{"compound": "SiO2 (amorphous, dried, strained and exposed Si, free OH: 1.4/nm²)", "system": "O atom (in CHO2; bonded to C, and to Si of the surface) of reacted HCOOH (split into CHO2 (on Si) and H (on O)), areal coverage of 0.69 per square nanometer", "method": "r²SCAN+rVV10", "remark": "one small patch, and a learned potential made the glass; the surface is metastable, as it has a lower form; other products may be lower", "r(O-C) [Å]": 1.34, "O–Si bond length to the surface [Å]": 1.68, "vertical position with respect to the top non-H surface atom prior to adsorption [Å]": -0.1}
{"compound": "hydroxylated monoclinic HfO2(-111), with 2.3 terminal OH and 2.3 bridging OH per nm²", "system": "O atom (bonded to C and Si, and to Hf of the surface) of intact adsorbed (3-aminopropyl)triethoxysilane, coverage 0.76 per nm²", "method": "r²SCAN+rVV10", "remark": "partly dissociated, with a bond stretched by over 18%; a bond of the surface opens", "r(O-C) [Å]": 1.43, "r(O-Si) [Å]": 1.94, "O–Hf bond length to the surface [Å]": 2.07, "vertical position with respect to the top non-H surface atom prior to adsorption [Å]": 0.5}